First-principles data

When the Σ37 (750)[001] symmetric tilt grain boundary in bcc W is calculated with PBEsol + spin-orbit coupling + Landauer transport (remark: the same calculation in r2SCAN missed its lab check), the specific resistance is 1.35 fΩ m², the average reflection probability R is 51.1 % and the area-normalised Landauer conductance, G/A is 0.3776 ×10¹⁵ S/m².
We ran PBEsol + Landauer transport on the Si-rich antiphase boundary on (0 0 1) with displacement vector 1/3[0 0 -1] in C11b MoSi2 (remark: the same calculation in r2SCAN missed its lab check on pure metals' clean boundaries; sensitive to the cell, as the crystal has few channels) and found that its specific resistance is 2.49 fΩ m², its average reflection probability R is 25.8 % and its area-normalised Landauer conductance, G/A is 0.1034 ×10¹⁵ S/m².
When the bcc Mo(110) / 7.2 O atoms per nm² / hcp Ru(0001) junction (listed from the bottom up, matched at 14:15 surface cells, strained by up to 1.4%, each crystal's close-packed rows turned from the last one's by 11°) is calculated with r²SCAN + Landauer transport (remark: this method missed its lab check on sharp joins of pure metals; an idealized interface), the specific resistance is 1.47 fΩ m², the mean electron reflection probability for incidence from the lower Mo is 61.4 %, the mean reflection coefficient for electrons arriving from the top Ru layer is 72.7 % and the area-normalised Landauer conductance, G/A is 0.4559 ×10¹⁵ S/m².
We ran LAK + Landauer transport on the fcc Ir(111) / 6.9 H atoms per nm² / fcc Ir(111) junction (listed from the bottom up, close-packed rows parallel, the two leads aligned) (remark: the same calculation in r2SCAN missed its lab check on sharp joins of pure metals; an idealized interface) and found that its specific resistance is 0.137 fΩ m², its average reflection probability R is 20.2 % and its area-normalised Landauer conductance, G/A is 1.480 ×10¹⁵ S/m².
We ran r²SCAN + Landauer transport on 6.9 Si atoms per nm² between two CsCl-type NiAl(110) crystals (lower layer first, close-packed rows parallel) (remark: this method missed its lab check on sharp joins of pure metals; an idealized interface; a lower structure may exist) and found that its specific resistance is 0.638 fΩ m², its average reflection probability R is 39.6 % and its area-normalised Landauer conductance, G/A is 0.6204 ×10¹⁵ S/m².
We ran LAK + Landauer transport on the Σ19 (532)[-111] symmetric tilt grain boundary in L12 Al3Sc (remark: the same calculation in r2SCAN missed its lab check on pure metals' clean boundaries) and found that its specific resistance is 2.50 fΩ m², its average reflection probability R is 58.5 % and its area-normalised Landauer conductance, G/A is 0.2338 ×10¹⁵ S/m².
When the Al-rich antiphase boundary on (1 1 1) with displacement vector 1/2[1 -1 1] in CsCl-type ScAl is calculated with PBEsol + Landauer transport (remark: the same calculation in r2SCAN missed its lab check on pure metals' clean boundaries), the specific resistance is 4.52 fΩ m², the average reflection probability R is 63.1 % and the area-normalised Landauer conductance, G/A is 0.1396 ×10¹⁵ S/m².
We ran r²SCAN + Landauer transport on the fcc Cu(111) / Sc-terminated CrB-type ScSi(010) junction (listed from the bottom up, matched at 16:6 surface cells, strained by up to 0.9%, each crystal's close-packed rows turned from the last one's by 5°) (remark: this method missed its lab check on sharp joins of pure metals; an idealized interface) and found that its specific resistance is 2.97 fΩ m², its mean electron reflection probability for incidence from the lower Cu is 82.0 %, its mean R for electrons entering the interface from the upper ScSi is 37.4 % and its area-normalised Landauer conductance, G/A is 0.2013 ×10¹⁵ S/m².
When the bcc niobium (11-1)/(-1-15) grain boundary (Σ3, asymmetric tilt about [1-10]) is calculated with PBEsol + Landauer transport (remark: the same calculation in r2SCAN missed its lab check), the specific resistance is 0.437 fΩ m², the average electron reflection coefficient, incident from the (11-1) grain is 45.0 %, the average electron reflection coefficient, incident from the (-1-15) grain is 46.2 % and the area-normalised Landauer conductance, G/A is 1.044 ×10¹⁵ S/m².
We ran PBEsol + Landauer transport on the Σ75 (7-51)[11-2] symmetric tilt grain boundary in CsCl-type RuAl (remark: the same calculation in r2SCAN missed its lab check on pure metals' clean boundaries; its magnetic state is unsure) and found that its specific resistance is 1.00 fΩ m², its average reflection probability R is 57.7 % and its area-normalised Landauer conductance, G/A is 0.5768 ×10¹⁵ S/m².
When the Σ83 (735)[11-2] symmetric tilt grain boundary in fcc Au is calculated with r²SCAN + Landauer transport (remark: this method missed its lab check), the specific resistance is 0.299 fΩ m², the average reflection probability R is 20.7 % and the area-normalised Landauer conductance, G/A is 0.6914 ×10¹⁵ S/m².
We ran LAK + Landauer transport on the Σ89 (13 3 0)[001] symmetric tilt grain boundary in bcc Mo (remark: the same calculation in r2SCAN missed its lab check) and found that its specific resistance is 0.780 fΩ m², its average reflection probability R is 48.2 % and its area-normalised Landauer conductance, G/A is 0.6180 ×10¹⁵ S/m².